1. single Ni adatom on monolayer h-BN under 3% of biaxial tension: r2SCAN+rVV10 distance to the nearest N atom (at the easiest hop's saddle) 2.06 Å, height above the clean surface's outermost atom (at the easiest hop's saddle) 1.52 Å, Bader charge (at the easiest hop's saddle) 0.25 e, magnitude of its Hirshfeld spin moment (at the easiest hop's saddle) 0.03 μB
2. amorphous indium zinc oxide with an atomic In:Zn ratio of 1:3, Zn atom (bonded to 5 O; 3.36 Å from the defect) at an O vacancy holding two H (charge 0; as two H on metals; the missing O was bonded to 3 In and 1 Zn; nearest metals In at 1.7 Å, Zn at 2.3 Å, In at 2.4 Å, In at 2.7 Å and In at 3.6 Å): HSE06 on r2SCAN geometries (remark: such values missed their lab check; a learned potential made the glass) quadrupole coupling C_Q of ⁶⁷Zn 24.1 MHz
3. baddeleyite (zirconium dioxide), vacancy–La defect pair (v_O–La_Zr), charge +1, on the O site with 3 Zr at 2.05 to 2.16 Å, atom: O with 4 Zr at 2.12 to 2.41 Å, 2.2 Å from the defect: HSE06 ΔSCF on r2SCAN geometries (remark: such values missed their lab check) core-level O 1s binding-energy shift (relative to the same site in the perfect crystal) 0.68 eV, core-level O 1s binding-energy shift (relative to the mean over O's sites in the perfect crystal) 0.93 eV
4. Pt (Fm-3m), interstitial N at the 1/2⟨110⟩ 60° dislocation, Burgers vector 1/2⟨110⟩, line along ⟨110⟩, glide plane (111), one defect per 8.3 Å of line: PBEsol distance from N to its nearest atom (at the core) 1.94 Å, Löwdin charge of N (at the core) -0.60 e, distance of its best site from the core's centre 3.5 Å, excess Voronoi volume of its best site in the clean core 4.6 %
5. single oxygen vacancy co-decorated with H and F near the amorphous Al2O3/amorphous SiO2 heterointerface, 0.6 Å deep in a-Al2O3, measured from interface 1: TASK (remark: one site in one model; shallow levels aren't counted; includes a wider rearrangement of the stack) stable charge with the Fermi level at the VBM of amorphous Al2O3 2 e, stable charge with the Fermi level at the CBM of amorphous Al2O3 0.00 e
6. amorphous gallium zinc oxide with an atomic Ga:Zn ratio of 2:1, O atom (bonded to 2 Ga and 1 Zn; 3.03 Å from the defect) at an O vacancy holding one H (charge +1; as H on metal; the missing O was bonded to 2 Ga and 1 Zn; nearest metals Ga at 1.6 Å, Zn at 1.9 Å, Ga at 2.1 Å, Zn at 3.4 Å and Zn at 3.7 Å): r2SCAN (remark: not checked against measurements; a learned potential made the glass; without the cell's charged background, about 0.2 eV higher per unit of positive charge; with the core hole its sign may differ) initial-state O 1s binding-energy shift (relative to its element's mean in the defect-free film) -0.32 eV, initial-state O 1s binding-energy shift (relative to the same atom without the defect) -0.28 eV
7. SiO2 on the polar faces of Al0.25Ga0.75N, N atom (bonded to 1 Si at 1.74 Å, 1 Al at 2.00 Å and 2 Ga at 2.02 to 2.05 Å; bonded to the added Si; 1.3 Å into the Al0.25Ga0.75N from the interface at the metal face (0001) of Al0.25Ga0.75N) at a Ga dangling bond (backed by three N) with Si in place of the Ga (charge +2; 1.6 Å into the Al0.25Ga0.75N from the interface at the metal face (0001) of Al0.25Ga0.75N) in a stack: HSE06 ΔSCF (remark: atoms' shifts narrowly missed their lab check; one small model of the interface) core-level N 1s binding-energy shift (relative to the mean line inside the Al0.25Ga0.75N without the defect) 1.47 eV
8. cubic diamond (carbon), Bi at a substitutional site (Bi_C), 1 × 10²⁰ cm⁻³ neutral defects, each with 1 unpaired spin: HSE06 (partly with r2SCAN force constants) + T-matrix and Boltzmann transport (remark: the same calculation in r2SCAN missed its lab check; leaves out scattering by the defect's spin or reorientation; from a small supercell, whose images affect the defect strongly) mean phonon-defect scattering rate from the force-constant change alone (4 THz) 1.9 ns⁻¹, mean phonon-defect scattering rate from the force-constant change alone (6 THz) 15 ns⁻¹, mean phonon-defect scattering rate from the force-constant change alone (8 THz) 160 ns⁻¹, mean phonon-defect scattering rate from the force-constant change alone (12 THz) 250 ns⁻¹, mean phonon-defect scattering rate from the force-constant change alone (16 THz) 140 ns⁻¹, mean phonon-defect scattering rate from the force-constant change alone (24 THz) 120 ns⁻¹
9. P_Si near the Si4O5N2/Si(001) interface, 1.0 Å on the silicon side of interface no. 1: HSE06 (remark: one site in one model; shallow levels aren't counted) stable charge across the gap of Si 1 e
10. elementary step PF2O* + * → PFO* + F* on Rh(100): harmonic transition-state theory on rev-vdW-DF2 (remark: this method missed its lab check on barriers) log10 of the forward rate constant in s⁻¹ (200 °C) 3.0, log10 of the forward rate constant in s⁻¹ (300 °C) 4.7, log10 of the forward rate constant in s⁻¹ (400 °C) 5.9, log10 of the backward rate constant in s⁻¹ (300 °C, per site at unit coverages) 5.1
11. isolated Bi adatom on Al(110): transition-state theory on PBEsol with r2SCAN+rVV10's prefactor (remark: the same calculation in r2SCAN+rVV10 missed its lab check on barriers; the prefactor is assumed, and may be tenfold off) rate per path of exchange with a surface atom (25 °C) 3.8 s⁻¹, rate per path of exchange with a surface atom (100 °C) 760 s⁻¹, rate per path of exchange with a surface atom (250 °C) 320000 s⁻¹, rate per path of exchange with a surface atom (400 °C) 8.9e+06 s⁻¹
12. H interstitial in an amorphous In-Sc mixed oxide (In:Sc = 5:1 by moles of metal): DD-PBE0 (remark: a learned potential made the glass; not checked against measurements; leaves out levels buried in the valence band; some of its traps are shallow in r2SCAN, and may ionise in a larger cell) standard deviation over sites of the filled Kohn-Sham defect level (charge -1, as a hydroxyl beside two trapped electrons) 0.29 eV
13. single interstitial Ir atom in a-Ta3N5, charge q = +2, EF − E_VBM = Eg/2, mean of the per-cell minimum-energy sites: HSE06 on r2SCAN geometries (remark: not checked against measurements; a learned potential made the glass; charge or spin leaves the guest in some cells) solution energy (against a free Ir atom) -6.65 eV
14. adsorbate-free Cu (100) facet, surface Cu atom (bonded to 8 Cu, and to S of the adsorbate; 0.1 Å above the adsorbate-free surface's top heavy atom) beside intact adsorbed H2S, adsorbed at an areal density of 0.99/nm²: PBEsol ΔSCF on r2SCAN+rVV10 geometries core-level Cu 2p3/2 binding energy (from the Fermi level, calibrated to one measured line) 932.70 eV, core-level Cu 2p3/2 binding-energy shift (relative to the substrate's own line) -0.11 eV
15. rock-salt magnesia, Re dopant on a Mg site (Re_Mg), charge +1, spin 1, about D4h symmetry, nucleus: Mg with 6 O at 2.06 to 2.15 Å, 3.02 Å from the atom with the most spin, mean of 8 alike: PBEsol on HSE06 geometries (remark: the sign means little, as η is near 1) quadrupole coupling eQVzz/h of ²⁵Mg -1.51 MHz
16. wurtzite zinc(II) oxide, Na–N defect pair (Na_Zn–N_O), energetically preferred configuration in each charge state: r2SCAN (remark: not checked against measurements) relaxation volume (charge -1, Fermi level at the valence band top) 5.7 Å³, relaxation volume (charge -1, Fermi level at the conduction band bottom) 4.0 Å³, slope of the formation energy with tensile biaxial strain in the (001) plane (charge -1, Fermi level at the valence band top) -82 meV/%, slope of the formation energy with tensile strain under uniaxial stress along [100] (charge -1, Fermi level at the valence band top) -22 meV/%
17. single Fe adatom at a close-packed step on vicinal Ni(100): transition-state theory on r2SCAN+rVV10 with RPBE's prefactor (remark: this method missed its lab check on barriers; the prefactor is assumed, and may be tenfold off) rate per path of descending the step by exchange (25 °C) 0.14 s⁻¹, rate per path of descending the step by exchange (100 °C) 71 s⁻¹, rate per path of descending the step by exchange (250 °C) 84000 s⁻¹, rate per path of descending the step by exchange (400 °C) 4.2e+06 s⁻¹
18. m-hafnia, Li–Sr defect pair (Li_i–Sr_Hf), charge 0, spin 1/2, about C1 symmetry, nucleus: O with 3 Hf at 2.03 to 2.13 Å, 2.77 Å from the atom with the most spin: PBEsol on HSE06 geometries (remark: this charge is never the stable one) isotropic ¹⁷O hyperfine coupling a -2.27 MHz, axial ¹⁷O hyperfine coupling b (A∥ = a + 2b) -4.71 MHz, net spin on the atom (in its Voronoi cell) 0.028 electrons
19. Σ9 (114) twin boundary in B20 CoSi: RPBE (remark: not checked against measurements) work of separation 2.73 J/m²
20. reaction Ru(EtCp)2* → Ru(cyclo[C(CH2CH3)CCHCHCH])(EtCp)* + H* on Ru(10-15) precovered with 5.9 O per nm², in-plane cell area 1.69 nm²: optB88-vdW//rev-vdW-DF2 (remark: the same calculation in rev-vdW-DF2 missed its lab check on clean surfaces' barriers; the layer rearranges into a higher form than its reference, and a lower one may exist; the search may have missed a lower arrangement of the layer; it binds differently on the clean surface) energy of the transition state less that on the clean surface, both relative to the gas 0.90 eV
21. amorphous In-Ga oxide (In:Ga = 2:1), O atom (bonded to 2 In and 2 Ga; 2.99 Å from the defect) at interstitial H (charge -1; as H on metal; nearest metals Ga at 1.8 Å, In at 1.9 Å, Ga at 2.5 Å, Ga at 2.9 Å and Ga at 3.1 Å): r2SCAN (remark: such values missed their lab check; a learned potential made the glass; usually not the lowest form at this charge; the sign means little, as η is near 1) quadrupole coupling C_Q of ¹⁷O -1.30 MHz, field-gradient asymmetry η 0.93
22. MoC (P-6m2), Rh migration by the interstitial mechanism: PBEsol on r2SCAN geometries (remark: not checked against measurements) migration barrier (within the (001) plane) 1.06 eV, upper bound on the migration barrier (in all three dimensions) 3.15 eV, solution energy at the highest saddle (against bulk Rh) 9.93 eV, energy of the true interstitial above the lowest form, where it takes a host atom's site 0.36 eV, migration barrier as a true interstitial, never resting on a host atom's site 2.79 eV
23. reactant adduct in the vapor-phase protolysis step Rh(CH3O)2Cl + CH3OH → Rh(CH3O)3 + HCl, spin singlet: ωB97X-D3(BJ) entropy at 298 K and 1 bar relative to the separated reactants -165.7 J/(mol K), total Hirshfeld charge on the first reactant's atoms -0.14 e
24. ordered In0.125Al0.875N (#8), Li dopant on an Al site (Li_Al), ordered alloy, Wyckoff position 2a, coordinated by 4 N at an average distance of 1.91 Å: r2SCAN (remark: a lower state may be missing; the spin is unsure) unpaired electrons (charge -1) 1, unpaired electrons (charge -2) 0.0